vdW-DF2 gives the BeCd2ZnS4(11-20) surface (R3m) (9.6 Å thick film) an E_vac − E_VBM of 6.30 eV.
DFT (PBEsol) gives Fr3KBr3Cl (Amm2) an isotropic aggregate V_S of 1.125 km/s and a θ_D from elastic constants of 105.5 K.
r2SCAN meta-GGA predicts that the TaNb2VC2(11-20) surface (P3m1) (7.7 Å thick film) has a ⟨d_NN⟩ of 2.069 Å, a geometric slab thickness excluding atomic radii of 6.096 Å and a smallest interatomic separation of 1.956 Å.
r2SCAN meta-GGA gives a vanadium-for-Ge substitution in ZrGeO4 (I41/a) (sublattice concentration 1/8) a net spin magnetisation per cell of 1 μ_B and a largest on-site spin moment of 0.796 μ_B.
vdW-DF3-opt2 gives a Ba-for-La substitution (site 1 of 3) in La5Y3S8 (R-3m) (sublattice concentration 1/10) a substitution energy of 0.82 eV.
PBEsol+DMFT gives a neutral N vacancy in CrHfCN (Cm) (32-atom cell) a maximum long-time d-shell magnetic moment in the paramagnetic phase of 2.599 μ_B and a largest instantaneous d-shell moment m_inst of 2.949 μ_B.
r2SCAN+D3(BJ)-ATM gives a neutral N vacancy (4-fold site) in ZrGeSiN4 (I212121) (28-atom cell) a net spin magnetisation per cell of 1 μ_B and a largest on-site spin moment of 0.072 μ_B.
HSE06 hybrid DFT predicts that a film, in (110) orientation, of GdCrO4 (~10 Å thick) has an E_vac − E_VBM of 6.40 eV.
DFT-LDA gives a neutral Al vacancy (site 2 of 4) in AgAl7 (R-3m) (32 atoms per supercell) a DOS near E_F (about ±0.4 eV) of 0.378 states/eV per atom.
rVV10 predicts that a Bi-for-Se substitution (site 6 of 9) in Ti2Sn3SSe9 (P1) (sublattice concentration 1/18) has a substitution energy of -0.10 eV.
HISS+SOC predicts that PdAu2Sn2Sb2 (C2/m) has a DOS near E_F (about ±0.2 eV) of 0.354 states/eV per atom.
r2SCAN meta-GGA gives Nb4Mo3Cr (P4/mmm) a lattice parameter along the a axis of 3.190 Å and a length of lattice vector c of 12.74 Å.
N12 predicts that IrRh4 (R-3m) (remark: doubtful: it includes the strain energy of another functional's geometry) has an E_f of -0.01 eV atom⁻¹.
MACE-MPA-0 (machine-learned potential) predicts that YCoSb2 (P4/nmm) (remark: without LO-TO splitting) has a highest-frequency Γ mode without LO–TO splitting of 209 cm-1.
HISS gives CoAuIn3 (P3m1) a calculated E_g of 0.00 eV.
r2SCAN meta-GGA predicts that a neutral Se interstitial in Zn8S3Se4Te (Pm) (32 atoms per supercell) has a maximum atomic displacement in the host lattice of 1.477 Å.
HSE06+D3 predicts that an atomically thin sheet of MgSn4ZnO6 (Cm) (2-layer slab) has a calculated E_g of 2.06 eV.
TASK gives a Sn-for-Al substitution (7-fold site) in Mg3Ag2Al7 (R-3m) (sublattice concentration 1/28) (remark: doubtful) a DOS near E_F (about ±0.4 eV) of 0.274 states/eV per atom.
PET-OMat-S (machine-learned potential) predicts that HfZrV2Se8 (C2/m) (remark: doubtful: it includes the strain energy of another functional's geometry) has an E_f of -0.96 eV atom⁻¹.
PBEsol+D3 gives a neutral S vacancy (next to 2 Ba and 4 Sr) in BaSr3S4 (Cmmm) (pure-element reservoirs, 48-atom supercell) (remark: doubtful: it includes the strain energy of another functional's geometry) an energy of formation of 5.66 eV.
PET-OMat-S (machine-learned potential) predicts that a neutral Ba-on-In antisite defect (next to 2 Ag and 3 In) in BaAgIn6 (P4/mmm) (pure-element reservoirs, 32-atom supercell) has an energy of formation of 0.47 eV.
SevenNet-0+D3(BJ) (machine-learned potential) predicts that CsSbF4 (C2) has a VRH shear modulus G of 6.27 GPa, a Hill Young's modulus E_H of 16.70 GPa, a ν (Hill average) of 0.331, a polycrystalline longitudinal sound velocity of 2.433 km/s, an isotropic aggregate V_S of 1.223 km/s and a θ_D from elastic constants of 146.2 K.
DFT (PBEsol) gives YLuSc2Ta4O16 (C2) a volume per atom of 11.4 Å^3/atom.
PET-OMAD-S (machine-learned potential) gives KRbNbBr2I4 (C2) a VRH shear modulus G of 5.25 GPa, a Hill Young's modulus E_H of 13.79 GPa, a highest zone-center phonon frequency of the computed cell of 228.2 cm-1, an energy relative to the composition-weighted average of Rb2NbBr2I4 and K2NbBr2I4 in their C2/m forms of 0.670 meV atom⁻¹, a ν (Hill average) of 0.312 and a polycrystalline longitudinal sound velocity of 2.061 km/s.